r2SCAN+D4 predicts that rhombohedral NH4GeCl3 (space group R3m, rhombohedral) has a magnetic moment of 0.0 μB per atom.